Calculated properties

zinc(II) oxide (ZnO), (0001)-plane biaxial strain: +1.5% / PW91 / strain energy: 3.499 meV per atom / average in-plane normal stress (+ tensile, − compressive): 3.151 GPa
thallium arsenic selenide (Tl3AsSe3) in R3m, no. 160 / r2SCAN / heat of formation: -0.38 eV/atom